At the DFT (PBE) level, D022-Ga3Ti (-3% strain along [110], no Poisson relaxation) shows an average nearest-neighbor distance ⟨dNN⟩ of 2.608 Å, a shortest Ti nearest-neighbour distance of 2.608 Å and a distance from titanium to the furthest atom in its first coordination sphere of 2.892 Å.
At the DFT (PBEsol) level, Sn4GeSi7 in Pm (-3% biaxial strain in the (001) plane, other dimensions held) shows an average nearest-neighbor distance ⟨dNN⟩ of 2.385 Å, a shortest Ge nearest-neighbour distance of 2.383 Å and a distance from germanium to the furthest atom in its first coordination sphere of 2.587 Å.
According to DFT (PBEsol), MgSiN2 in P3m1 (in the unit cell of MgGeN2) has an average nearest-neighbor distance ⟨dNN⟩ of 1.825 Å and a mean distance between the Si site and its first-shell neighbors of 1.662 Å.
At the DFT (PBE) level, a sheet of MnBi2Se4 shows an average nearest-neighbor distance ⟨dNN⟩ of 2.808 Å, an out-of-plane distance between the outermost atoms of 10.13 Å, a lattice parameter a of 4.091 Å and a ⟨d⟩ from the Se site to its 3 NNs of 2.801 Å.
At the DFT (PBEsol) level, Mg3PAs in Pmm2 ((001) in-plane biaxial strain of +3%, no out-of-plane cell relaxation) shows an average nearest-neighbor distance ⟨dNN⟩ of 2.654 Å, a shortest P nearest-neighbour distance of 2.627 Å and a distance from phosphorus to the furthest atom in its first coordination sphere of 2.704 Å.
At the DFT (PBEsol) level, Mg4PbSiO8 in F-43m (+3% biaxial strain in the (111) plane, other dimensions held) shows an average nearest-neighbor distance ⟨dNN⟩ of 1.921 Å, a shortest Mg nearest-neighbour distance of 2.024 Å and a distance from magnesium to the furthest atom in its first coordination sphere of 2.272 Å.
According to DFT (PBEsol), HgSO4 in Pmn21 (in the unit cell of CdSO4) has an average nearest-neighbor distance ⟨dNN⟩ of 1.608 Å and a ⟨d⟩ from the Hg site to its 6 NNs of 2.408 Å.
According to DFT (PBEsol), ordered Sn0.5Ge2.5N4 in Pm (shear strain of +1.8% between the [001] and [010] directions) has an average nearest-neighbor distance ⟨dNN⟩ of 1.849 Å, a shortest Ge nearest-neighbour distance of 1.804 Å and a distance from germanium to the furthest atom in its first coordination sphere of 1.894 Å.
At the DFT (PBEsol) level, Ba2SnTiO6 in Fm-3m (+2% uniaxial strain along [001], other dimensions held) shows an average nearest-neighbor distance ⟨dNN⟩ of 2.173 Å, a shortest Sn nearest-neighbour distance of 2.083 Å and a distance from tin to the furthest atom in its first coordination sphere of 2.121 Å.
According to DFT (r2SCAN), KYTi2O6 in Amm2 (on the lattice of KYHf2O6) has an average nearest-neighbor distance ⟨dNN⟩ of 2.021 Å and a ⟨d⟩ from the Ti site to its 6 NNs of 2.070 Å.
According to DFT (PBEsol), AlIn2P2Sb in P3m1 (in the unit cell of In2AlAs2Sb) has an average nearest-neighbor distance ⟨dNN⟩ of 2.560 Å and a ⟨d⟩ from the P site to its 4 NNs of 2.574 Å.
According to PBE+D3(BJ), ordered GaTe0.5Se0.25S0.25 in P3m1 has an average nearest-neighbor distance ⟨dNN⟩ of 2.501 Å, a lattice parameter a of 3.896 Å, a unit-cell edge length c of 16.11 Å and a ⟨d⟩ from the Ga site to its 4 NNs of 2.529 Å.
At the DFT (PBEsol) level, Ag2Mg3Li3 in Amm2 ((001) in-plane biaxial strain of +2%, no out-of-plane cell relaxation) shows an average nearest-neighbor distance ⟨dNN⟩ of 2.875 Å, a shortest Mg nearest-neighbour distance of 2.831 Å and a distance from magnesium to the furthest atom in its first coordination sphere of 3.089 Å.
According to DFT (PBE), an atomically thin sheet of AlGaMnS4 (uniaxially strained in-plane by +3%, normal to a shortest lattice vector) has an average nearest-neighbor distance ⟨dNN⟩ of 2.325 Å, an out-of-plane distance between the outermost atoms of 9.107 Å, a shortest Al nearest-neighbour distance of 2.202 Å, a distance from aluminum to the furthest atom in its first coordination sphere of 2.371 Å and an in-plane lateral strain of -1.146 %.
According to DFT (PBE), Hf4ScN5 in I4/m (-3% strain along [110], no Poisson relaxation) has an average nearest-neighbor distance ⟨dNN⟩ of 2.208 Å, a shortest Hf nearest-neighbour distance of 2.206 Å and a distance from hafnium to the furthest atom in its first coordination sphere of 2.265 Å.
According to rev-vdW-DF2, VMoSe4 in P-6m2 (in the unit cell of MoVS4) has an average nearest-neighbor distance ⟨dNN⟩ of 2.467 Å and a ⟨d⟩ from the Se site to its 3 NNs of 2.467 Å.
At the DFT (PBEsol) level, ordered W0.5Mo0.5N in P-3m1 (shear strain of +1.5% between the [1-100] and [0001] directions) shows an average nearest-neighbor distance ⟨dNN⟩ of 2.156 Å, a shortest N nearest-neighbour distance of 2.156 Å and a distance from nitrogen to the furthest atom in its first coordination sphere of 2.180 Å.
At the DFT (PBEsol) level, an atomically thin sheet of Ni2AsI shows an average nearest-neighbor distance ⟨dNN⟩ of 2.399 Å, an out-of-plane distance between the outermost atoms of 3.393 Å, a lattice parameter a of 3.576 Å and a ⟨d⟩ from the Ni site to its 8 NNs of 2.499 Å.
According to DFT (PBE), Sc2Ga2P2SbAs in Pmm2 (on the lattice of In2Ga2P2SbAs) has an average nearest-neighbor distance ⟨dNN⟩ of 2.519 Å and a ⟨d⟩ from the Sc site to its 4 NNs of 2.650 Å.
At the DFT (PBEsol) level, In2PAs in P-4m2 (+2.25% shear strain between [001] and [100]) shows an average nearest-neighbor distance ⟨dNN⟩ of 2.571 Å, a shortest As nearest-neighbour distance of 2.611 Å and a distance from arsenic to the furthest atom in its first coordination sphere of 2.630 Å.
According to DFT (PBE), Bi2Mg2Sr in P-3m1 (in the unit cell of BaMg2Bi2) has an average nearest-neighbor distance ⟨dNN⟩ of 3.115 Å and a ⟨d⟩ from the Sr site to its 6 NNs of 3.552 Å.
At the DFT (PBEsol) level, K3Cl2Br in I4/mmm (+3% strain along [110], no Poisson relaxation) shows an average nearest-neighbor distance ⟨dNN⟩ of 3.129 Å, a shortest Cl nearest-neighbour distance of 3.103 Å and a distance from chlorine to the furthest atom in its first coordination sphere of 3.278 Å.
According to DFT (PBEsol), Ti2B in Fd-3m (in the unit cell of Ti2C) has an average nearest-neighbor distance ⟨dNN⟩ of 2.147 Å and a ⟨d⟩ from the B site to its 6 NNs of 2.147 Å.
At the DFT (PBEsol) level, GeWO5 in Pmc21 (in the unit cell of SnWO5) shows an average nearest-neighbor distance ⟨dNN⟩ of 1.873 Å and a ⟨d⟩ from the Ge site to its 6 NNs of 2.036 Å.
At the DFT (PBEsol) level, HfTi2CN2 in P3m1 ((0001) in-plane biaxial strain of +2.4%, no out-of-plane cell relaxation) shows an average nearest-neighbor distance ⟨dNN⟩ of 2.188 Å, a shortest C nearest-neighbour distance of 2.195 Å and a distance from carbon to the furthest atom in its first coordination sphere of 2.245 Å.
At the DFT (PBE) level, Ga2AlSb3 in Imm2 (+3.6% biaxial strain in the (001) plane, other dimensions held) shows an average nearest-neighbor distance ⟨dNN⟩ of 2.756 Å, a shortest Ga nearest-neighbour distance of 2.755 Å and a distance from gallium to the furthest atom in its first coordination sphere of 2.760 Å.
At the rev-vdW-DF2 level, an atomically thin sheet of GeSb2S4 shows an average nearest-neighbor distance ⟨dNN⟩ of 2.656 Å, an out-of-plane distance between the outermost atoms of 10.06 Å, a lattice parameter a of 3.843 Å and a mean distance between the S site and its first-shell neighbors of 2.725 Å.
At the rev-vdW-DF2 level, BP in P-6m2 (+2% biaxial strain in the (0001) plane, other dimensions held) shows an average nearest-neighbor distance ⟨dNN⟩ of 1.890 Å, a shortest B nearest-neighbour distance of 1.890 Å and a distance from boron to the furthest atom in its first coordination sphere of 1.890 Å.
According to DFT (PBE), Mg2Zn3O5 in R-3m (+2% uniaxial strain along [11-20], other dimensions held) has an average nearest-neighbor distance ⟨dNN⟩ of 2.146 Å, a shortest Mg nearest-neighbour distance of 2.126 Å and a distance from magnesium to the furthest atom in its first coordination sphere of 2.165 Å.
According to DFT (PBEsol), MoTiBa2O6 in I4/mmm (in the unit cell of Sr2TiMoO6) has an average nearest-neighbor distance ⟨dNN⟩ of 2.122 Å and a ⟨d⟩ from the Ba site to its 12 NNs of 2.772 Å.
According to DFT (PBE), tetragonal SnK2Br6 in P4/mnc ((001) in-plane biaxial strain of +2.4%, no out-of-plane cell relaxation) has an average nearest-neighbor distance ⟨dNN⟩ of 2.850 Å, a shortest Sn nearest-neighbour distance of 2.657 Å and a distance from tin to the furthest atom in its first coordination sphere of 2.659 Å.
At the DFT (PBE) level, ordered Sc0.5In0.5N in C2/m (+2.4% strain along [001], no Poisson relaxation) shows an average nearest-neighbor distance ⟨dNN⟩ of 2.293 Å, a shortest Sc nearest-neighbour distance of 2.261 Å and a distance from scandium to the furthest atom in its first coordination sphere of 2.345 Å.